## zinc-blende CdSe [F-43m], (110) surface
r2SCAN+rVV10 results
semilocal IP: 5.97 eV
electron affinity (semilocal DFT): 4.95 eV
observed: CdSe (hexagonal, P63mc): electron affinity = 4.95 eV; CdSe (phase not stated): ionisation energy = 6.62 eV (single crystal, (110) face, 1x1 surface)

## Mg₂ZnO₃ (110) [Cmc2₁]
r2SCAN+rVV10 results
semilocal IP: 6.28 eV
electron affinity (semilocal DFT): 3.14 eV

## AgZnGaS₃ (110) [I4̄2d]
r2SCAN+rVV10 results
semilocal IP: 6.06 eV
electron affinity (semilocal DFT): 4.31 eV

## SrCa4O5 [R-3m], (10-110) surface
r2SCAN+rVV10 results
semilocal IP: 4.25 eV
electron affinity (semilocal DFT): 0.31 eV

## pyrochlore Y₂Ge₂O₇ (110) [Fd3̄m]
r2SCAN+rVV10 results
semilocal IP: 5.83 eV
electron affinity (semilocal DFT): 1.66 eV

## Pr₂Te₄O₁₁ (101) [C2/c], against: InP
DFT-r2SCAN results
remark: 4f levels left out
semilocal IP: 5.78 eV
electron affinity (semilocal DFT): 1.84 eV

## wurtz-stannite Ag₂CdGeS₄ (010)
r2SCAN+rVV10 results
semilocal IP: 5.69 eV
electron affinity (semilocal DFT): 4.63 eV

## Sr₃SbBO₃ (101̄2) [P6₃/mmc]
r2SCAN+rVV10 results
semilocal IP: 2.93 eV
electron affinity (semilocal DFT): 0.37 eV

## CaNb2O4 [Pbcm], (001) surface
DFT-r2SCAN results
semilocal IP: 3.55 eV
electron affinity (semilocal DFT): 2.02 eV

## Y₃Si₆N₁₁ (110) [P4bm], atoms: as cut
r2SCAN+rVV10 results
remark: from the mean of two faces 1.8 eV apart
semilocal IP: 5.38 eV
electron affinity (semilocal DFT): 1.93 eV

## AlSiTe [R-3m], (11-20) surface
r2SCAN+rVV10 results
semilocal IP: 4.90 eV
electron affinity (semilocal DFT): 3.96 eV

## Na₂Pd₃O₄ (100) [Immm]
r2SCAN+rVV10 results
semilocal IP: 3.13 eV
electron affinity (semilocal DFT): 2.52 eV

## InSiTe₃ (0001) [R3̄]
r2SCAN+rVV10 results
semilocal IP: 5.32 eV
electron affinity (semilocal DFT): 4.46 eV

## MgGa₂GeN₄ (010) [Pmn2₁]
DFT-r2SCAN results
semilocal IP: 6.18 eV
electron affinity (semilocal DFT): 3.38 eV

## La₂MgNiO₆ (112̄0) [R3̄], atoms: as cut, against: InP
r2SCAN+U+rVV10 results
semilocal IP: 7.84 eV
electron affinity (semilocal DFT): 6.17 eV
semilocal CBO vs. InP: -1.85 eV
hole barrier ΔE_v from InP with a semi-local functional: 2.46 eV
limiting barrier height for carriers from InP without a hybrid functional: -1.85 eV

## CdAsP [Pna21], (100) surface
r2SCAN+rVV10 results
semilocal IP: 4.83 eV
electron affinity (semilocal DFT): 3.44 eV